Simulation summary

Task: estimate the r2SCAN+rVV10 with HSE06 band edges result for Sb₂Te(0001)/La₂Zr₂O₇(110) (remark: this method failed a lab check: a barrier's change between two metals on one substrate).
Answer: Schottky barrier Φ_n 3.19 eV and Schottky barrier Φ_p 2.35 eV

Task: estimate the r2SCAN+rVV10 with HSE06 band edges result for monolayer SnO on Co(10-10) (remark: the sheet didn't stay whole; this method failed a lab check: a barrier's change between two contacts, against spectra).
Answer: Schottky barrier Φ_n 1.796 eV and Schottky barrier Φ_p 2.192 eV

Task: estimate the r2SCAN with HSE06 band edges result for ErH2 on Si(001) (remark: this method failed its lab check; 4f levels left out).
Answer: Schottky barrier Φ_n 0.01 eV and Schottky barrier Φ_p 1.11 eV

Task: estimate the r2SCAN+rVV10 with HSE06 band edges result for WP₂(111)/TiS₂(0001) (remark: this method failed a lab check: a barrier's change between two metals on one substrate).
Answer: Schottky barrier Φ_n 0.24 eV and Schottky barrier Φ_p 0.37 eV

Task: estimate the r2SCAN+rVV10 with HSE06 band edges result for Fd-3m YRh2(110) on Fd-3m La2Hf2O7(110) (remark: this method failed a lab check: a barrier's change between two metals on one substrate).
Answer: Schottky barrier Φ_n 2.05 eV and Schottky barrier Φ_p 3.85 eV

Task: estimate the r2SCAN+rVV10 with HSE06 band edges result for Zr(0001)/Sb₂Se₃(100) (remark: this method failed a lab check: a barrier's change between two metals on one substrate).
Answer: Schottky barrier Φ_n 0.49 eV and Schottky barrier Φ_p 0.85 eV

Q: What does r2SCAN with HSE06 band edges give for a MoSi₂ contact on Si(111), with interfacial Al (remark: this method failed its lab check)?
A: The Schottky barrier Φ_n is 0.69 eV and the Schottky barrier Φ_p is 0.43 eV.

Q: What does r2SCAN+rVV10 with HSE06 band edges give for ScAl₃(100)/InBr(010) (remark: this method failed a lab check: a barrier's change between two metals on one substrate)?
A: The Schottky barrier Φ_n is 0.17 eV and the Schottky barrier Φ_p is 1.14 eV.

Task: estimate the r2SCAN+rVV10 with HSE06 band edges result for R-3m HgIn(11-20) on P-3m1 CaI2(0001) (remark: this method failed a lab check: a barrier's change between two metals on one substrate).
Answer: Schottky barrier Φ_n 1.16 eV and Schottky barrier Φ_p 3.12 eV

Q: What does r2SCAN+rVV10 with HSE06 band edges give for P4/nmm ZrSiS(001) on C2/m Sc2Si2O7(110) (remark: this method failed a lab check: a barrier's change between two metals on one substrate)?
A: The Schottky barrier Φ_n is 2.63 eV and the Schottky barrier Φ_p is 3.76 eV.

Task: estimate the r2SCAN with HSE06 band edges result for a Ta₃Au contact on AlN(0001) (remark: this method failed its lab check).
Answer: Schottky barrier Φ_n 2.54 eV and Schottky barrier Φ_p 3.07 eV

Q: What does r2SCAN+rVV10 with HSE06 band edges give for P-6m2 MoP(10-10) on P-1 HfZrO4(001) [baddeleyite (001)] (remark: this method failed a lab check: a barrier's change between two metals on one substrate)?
A: The Schottky barrier Φ_n is 1.97 eV and the Schottky barrier Φ_p is 3.40 eV.

Task: estimate the r2SCAN with HSE06 band edges result for α-FeSi2 on AlGaN2(0001) (remark: this method failed its lab check).
Answer: Schottky barrier Φ_n 1.70 eV and Schottky barrier Φ_p 2.48 eV

Q: What does r2SCAN+rVV10 with HSE06 band edges give for Sb(0001)/cubic GaN(110) (remark: this method failed a lab check: a barrier's change between two metals on one substrate)?
A: The Schottky barrier Φ_n is 1.14 eV and the Schottky barrier Φ_p is 1.86 eV.

Q: What does r2SCAN with HSE06 band edges give for a Ni contact on CdTe(110) (remark: this method failed a lab check: a barrier's change between two contacts on one III–V crystal; this method failed a lab check: a barrier's change between two nitrides or other such compounds on Si or Ge)?
A: The Schottky barrier Φ_n is 0.06 eV and the Schottky barrier Φ_p is 1.18 eV.
Experiment gives Ni on CdTe a Schottky barrier for electrons of 0.83 eV (300 K, n-type; average where reported values spread) and a Schottky barrier for holes of 0.65 eV (p-type, Br2-methanol-etched surface).

Q: What does r2SCAN+rVV10 with HSE06 band edges give for Co₂FeAl(111)/CrCl₃(0001) (remark: this method failed a lab check: a barrier's change between two metals on one substrate)?
A: The Schottky barrier Φ_n is 1.11 eV and the Schottky barrier Φ_p is 2.80 eV.

Task: estimate the r2SCAN with HSE06 band edges result for a Ni₃Sb contact on β-Ga₂O₃(001) (remark: this method failed its lab check).
Answer: Schottky barrier Φ_n 1.21 eV and Schottky barrier Φ_p 2.98 eV

Task: estimate the r2SCAN+rVV10 with HSE06 band edges result for a film of Pd(111) on zircon-type ZrSiO₄(100).
Answer: Schottky barrier Φ_n 2.59 eV

Task: estimate the r2SCAN with HSE06 band edges result for a ZrSi contact on Si(100), with interfacial P (remark: this method failed its lab check).
Answer: Schottky barrier Φ_n 0.45 eV and Schottky barrier Φ_p 0.67 eV

Q: What does r2SCAN+rVV10 with HSE06 band edges give for Ru(101̄1)/single-layer α-In₂Se₃ (tetrahedral In down) (remark: the sheet didn't stay whole; this method failed a lab check: a barrier's change between two contacts, against spectra)?
A: The Schottky barrier Φ_n is 0.35 eV and the Schottky barrier Φ_p is 1.187 eV.

Task: estimate the r2SCAN+rVV10 with HSE06 band edges result for a film of Mo(110) on scheelite-type CaWO₄(112).
Answer: Schottky barrier Φ_n 1.29 eV

Task: estimate the r2SCAN+rVV10 with HSE06 band edges result for Pm-3m ScAl3(100) on Fm-3m KF(100) (remark: this method failed a lab check: a barrier's change between two metals on one substrate).
Answer: Schottky barrier Φ_n 0.19 eV and Schottky barrier Φ_p 8.21 eV

Task: estimate the r2SCAN with HSE06 band edges result for a Sn contact on ZnO(0001) (remark: this method failed its lab check).
Answer: Schottky barrier Φ_n 0.26 eV and Schottky barrier Φ_p 2.23 eV

Q: What does r2SCAN+rVV10 with HSE06 band edges give for Pnma Ni2Si(100) on Fm-3m Rb2SnCl6(100) (remark: this method failed a lab check: a barrier's change between two metals on one substrate)?
A: The Schottky barrier Φ_n is 0.50 eV and the Schottky barrier Φ_p is 3.27 eV.

Task: estimate the r2SCAN+rVV10 with HSE06 band edges result for Ti₅Si₄(101)/Li₃Sb(110) (remark: this method failed a lab check: a barrier's change between two metals on one substrate).
Answer: Schottky barrier Φ_n 0.25 eV and Schottky barrier Φ_p 0.78 eV

Task: estimate the r2SCAN+rVV10 with HSE06 band edges result for NdMg₂(100)/FeGa₃(001) (remark: this method failed a lab check: a barrier's change between two metals on one substrate; 4f levels left out).
Answer: Schottky barrier Φ_n 0.59 eV and Schottky barrier Φ_p 0.33 eV

Q: What does r2SCAN+rVV10 with HSE06 band edges give for NdCd(110)/SrZn₂As₂(0001) (remark: this method failed a lab check: a barrier's change between two metals on one substrate; 4f levels left out)?
A: The Schottky barrier Φ_n is 0.61 eV and the Schottky barrier Φ_p is 0.48 eV.

Task: estimate the r2SCAN+rVV10 with HSE06 band edges result for TiIr₃(100)/SrTiN₂(001) (remark: this method failed a lab check: a barrier's change between two metals on one substrate).
Answer: Schottky barrier Φ_n 0.05 eV and Schottky barrier Φ_p 1.87 eV

Q: What does r2SCAN with HSE06 band edges give for Ta2Co on Ge(001) (remark: this method failed its lab check)?
A: The Schottky barrier Φ_n is 0.56 eV and the Schottky barrier Φ_p is 0.09 eV.

Task: estimate the r2SCAN+rVV10 with HSE06 band edges result for HfTe₂(0001)/NaN₃(011̄2) (remark: this method failed a lab check: a barrier's change between two metals on one substrate).
Answer: Schottky barrier Φ_n 4.31 eV and Schottky barrier Φ_p 0.93 eV

Task: estimate the r2SCAN+rVV10 with HSE06 band edges result for a film of Bi(0001) on TiO2-terminated cubic perovskite-type BaTiO₃(001).
Answer: Schottky barrier Φ_n 0.37 eV

Q: What does r2SCAN+rVV10 with HSE06 band edges give for TiSi(210)/AlGaN₂(010) [wurtzite (10-10)] (remark: this method failed a lab check: a barrier's change between two metals on one substrate)?
A: The Schottky barrier Φ_n is 1.97 eV and the Schottky barrier Φ_p is 2.42 eV.